Simulation summary

crystal & case & method & remark & CQ(⁴⁷Ti) [MHz] \\
\hline
rutile (titanium(IV) oxide) & substitutional manganese impurity at the titanium site, charge -2, spin 5/2, about D2h symmetry, nucleus: Ti with 6 O at 1.87 to 1.99 Å, 3.56 Å from the atom with the most spin, mean of 4 alike & r2SCAN on HSE06 geometries & not checked against measurements & -26.1 \\